SrSnP in P4/nmm, (100) surface, 8.6 Å film; DFT (r2SCAN); electron work function 3.34 eV
CaAg(0 0 1) surface in Cmcm, 11.7 Å film; r2SCAN+rVV10; electron work function 3.18 eV
W3Ni in Pm-3m, (111) surface, 11.2 Å film; DFT (PBE); electron work function 5.01 eV
Ti3Nb2N5(1 1 0) surface in I4/mmm, 6.4 Å film; DFT (PBEsol); electron work function 3.10 eV
LuNi2B2C(1 0 0) surface in I4/mmm, 6.9 Å film; rev-vdW-DF2; electron work function 4.53 eV
B2 AuZn in Pm-3m, (110) surface, 13.5 Å film; DFT (r2SCAN); electron work function 4.91 eV
CoAgCu(11-20) surface in P3m1, 4.0 Å film; DFT (PBEsol) (remark: not the ground state); electron work function 4.49 eV
TiMoGe2(0 1 0) surface in P-6m2, 4.5 Å film; DFT (r2SCAN); electron work function 3.80 eV
OsGa3(0 0 1) surface in P42/mnm, 13.5 Å film; DFT (PBEsol); electron work function 4.63 eV
YAuPb(1 1 0) surface in F-43m, 9.5 Å film; DFT (PBEsol); electron work function 3.78 eV
HfTiN2 in C2/m, (010) surface, 6.1 Å film; DFT-LDA; electron work function 3.65 eV
CuAuSn, (001) film, about 13 Å thick, with In for the outermost Sn; PW91; electron work function 4.29 eV
TaN(10-10) surface in P-62m, 16.3 Å film; revPBE; electron work function 4.28 eV [experimental value: TaN (phase not stated): work function 4.3 eV (film, approximate, gate metal)]
TiTa(0 1 0) surface in Cmmm, 13.7 Å film; DFT (PBEsol); electron work function 4.66 eV
B2AsSb(11-20) surface in P3m1, 5.3 Å film; DFT (PBE); electron work function 5.26 eV
MgAg2, (001)-oriented film, about 10 Å thick ({0001} on the underlying hexagonal axes), with Hg for the outermost Ag; PBE+D3 (remark: doubtful: the cells may differ in a second way, such as a distortion that only some of them made, so their differences needn't come from the stated change); electron work function 4.06 eV
TaAg in P4/nmm, (001) surface, 18.1 Å film; DFT (PBEsol); electron work function 4.67 eV
MnP-type WP in Pnma, (100) surface, 11.4 Å film; DFT (PBEsol); electron work function 5.00 eV
InAs, (110)-oriented film, about 13 Å thick, with N for the outermost As; DFT (PBE); electron work function 4.56 eV
CoNiGeSi(0 1 0) surface in Pmn21, 16.0 Å film; AM05; electron work function 4.48 eV
IrPtSi2(1 0 0) surface in Pmn21, 3.5 Å film; DFT (PBE); electron work function 4.66 eV
Heusler-type Mn3Si(1 1 0) surface, 6.0 Å film; DFT (r2SCAN) (remark: doubtful); electron work function 4.66 eV
Pb2SSe(11-20) surface in R-3m, 6.5 Å film; DFT (PBEsol); electron work function 4.18 eV
RuIr in P4/mmm, (110) surface, 9.6 Å film; DFT-LDA; electron work function 5.58 eV
trigonal Ti2C(11-20) surface in R-3m, 6.2 Å film; DFT-LDA; electron work function 2.83 eV
MnTiAsSb(11-20) surface in P3m1, 3.7 Å film; DFT (PBE); electron work function 5.04 eV
TiSi(0 1 0) surface in Cmmm, 6.3 Å film; WC; electron work function 3.62 eV
Ni2Ge(11-20) surface in P63/mmc, 7.9 Å film; DFT (PBEsol); electron work function 4.99 eV
L12 CuNi3(1 1 1) surface, 6.0 Å film; DFT (PBE); electron work function 4.98 eV
TaNb2N3(0 1 0) surface in Amm2, 4.4 Å film; DFT (r2SCAN); electron work function 4.01 eV
γ′-TiCo3(1 1 1) surface, 10.2 Å film; DFT (PBE); electron work function 4.44 eV
Co2GeSi(1 0 0) surface in P21, 9.1 Å film; DFT (PBEsol); electron work function 4.47 eV